{"formula": "Ge0.21Sb0.22Te0.29Se0.28 glass", "xc": "r2SCAN", "remark": "a learned potential made the glass", "low-frequency dielectric constant": 30.0}
{"formula": "P0.15Se0.25S0.6 glass", "xc": "r²SCAN+rVV10", "remark": "a learned potential made the glass", "mass density [g/cm3]": 2.596, "E [GPa]": 10.3, "average number of nearest neighbors per atom": 2.15, "bond length (mean) [Å]": 2.160, "formation energy per atom [eV per atom]": 0.00152}